ScBi2 (I4/mmm) by r2SCAN+rVV10 -> E_form -0.44 eV per atom
CsBi2CuBr8 (P-1) by r2SCAN+rVV10 -> mean atomic volume 36.7 Å³ per atom
orthorhombic Ti6Mn5Pt (Immm), (100) surface plane, Ti6Mn5Pt termination above Ti6Mn5Pt by r2SCAN -> μ_loc (topmost Mn atoms) 3.26 μB, μ_loc (topmost Ti atoms) 1.02 μB
hexagonal Rh2Al5 (P63/mmc), (10-10) surface plane, 2 Al termination above Al and, on the other side, Al termination above 2 Rh by r2SCAN -> avg. surface energy γs 1.63 J m⁻², directionally averaged mean tensile surface stress f 2.1 N/m
trigonal AlSnSbO6 (P-31c), point defect Si_Sb by r2SCAN with HSE06 band edges (remark: further charges may be stable) -> acceptor level (0/-) above Ev 1.68 eV, acceptor level (0/-) below Ec 1.88 eV
monoclinic CaSi(PO4)2 (C2/m), (11-2) surface plane, O termination above O by r2SCAN -> occupied surface-state level above the bulk VBM 0.34 eV, unoccupied surface-state depth (Ec − Ess) 0.44 eV, directionally averaged tensile surface stress 1.9 N/m
monoclinic sulfur(VI) oxide (P21/c), (001) surface plane, O termination above O and SO by r2SCAN+rVV10 -> directionally averaged tensile surface stress 0.0 N/m
orthorhombic Nd3ReO7 (Cmcm), (001) surface plane, a half layer of NdRe termination above 2 O by r2SCAN -> Δz of surface Nd (positive away from the slab center) -0.19 Å, Δz of surface Re (positive away from the slab center) -0.18 Å
rhombohedral UHI2 (R3m) by HSE06 -> computed electronic band gap of a single layer 1.95 eV
orthorhombic magnesium tellurite molybdate (P21212), point defect Cr_Mg, in the growth that favours it most by r2SCAN+rVV10 with HSE06 band edges (remark: further charges may be stable) -> formation energy E_f of the defect with charge +3 for a Fermi level at the top of the valence band -3.40 eV, formation energy E_f of the defect with charge +2 for a Fermi level at the top of the valence band -2.70 eV, formation energy E_f of the defect with charge +1 for a Fermi level at the top of the valence band -2.04 eV, formation energy E_f of the defect with charge 0 for a Fermi level at the top of the valence band 1.54 eV
Li3PO4 (Pnma), (310) surface, ending in 2 Li (out of Li6P2O4) over O, O, Li4P2O4 (out of Li6P2O4) and O by r2SCAN -> occupied surface-state level above the bulk VBM 0.23 eV, directionally averaged tensile surface stress 0.2 N/m
orthorhombic TmNiAl4 (Cmcm), interstitial aluminum (Al_i) diffusion, path: the easiest by r2SCAN on a learned potential's paths -> diffusion barrier 0.17 eV